Computed values

r2SCAN+rVV10 shifted to the HSE06 gap predicts that HgH<sub>2</sub>F<sub>14</sub>As<sub>2</sub> (space group P-1) has an onset of direct absorption at 1 per μm of 6.49 eV, a calculated onset above band gap of 0.47 eV, an onset of direct absorption at 10 per μm of 6.90 eV, a direct absorption at 589 nm of 0.00 per μm and an efficiency of an ideal solar cell 0.5 μm thick by direct absorption of 0.0 %.
r2SCAN shifted to the HSE06 gap with spin–orbit coupling gives ScLi<sub>3</sub>I<sub>6</sub> (space group C2) an onset of direct absorption at 1 per μm of 3.17 eV, a calculated onset above band gap of 0.14 eV, an onset of direct absorption at 10 per μm of 3.39 eV, a direct absorption at 589 nm of 0.00 per μm and an efficiency of an ideal solar cell 0.5 μm thick by direct absorption of 2.8 %.